Computed values

LiPd2Mn [Fm-3m, cubic], neutral lithium vacancy, 32-atom supercell / PBEsol / average displacement of first-nearest-neighbor atoms away from the defect site: -0.045 Å / max. displacement of host atoms: 0.045 Å
ZrHfSi2O8 [P-4m2, tetragonal], oxygen-site nitrogen (site 1 of 4), 12.5% N-doped / r2SCAN / a: 3.723 Å / lattice constant c: 9.905 Å / average bond length at the dopant site (2 nearest neighbors): 1.885 Å / change in average atomic volume: 1.302 %
ZrHfScY3O10 [Cm, monoclinic] / SevenNet-0 (machine-learned potential) / formation energy: -3.54 eV atom⁻¹
NiCoSi2(010) surface [Pmc21, orthorhombic], 11.5 Å slab / PBEsol / work function φ: 4.27 eV
Ga3InAsPSb2(010) surface [Cm, monoclinic], 8.4 Å slab / r2SCAN / VBM depth below vacuum: 5.03 eV
Ti3SiC4 [P-43m, cubic] / PBEsol / formation energy: -0.05 eV atom⁻¹
PtNiAl3 [Cm], neutral Pt vacancy, under -0.5% of biaxial strain in the (11-20) plane, 30-atom cell / r2SCAN+rVV10 / N(E) within ~0.4 eV of E_F: 0.255 states/eV per atom
AuCu3-type In3Sc(111) surface [Pm-3m, cubic], 12.9 Å slab / PBEsol / γ_surf: 0.71 J m-2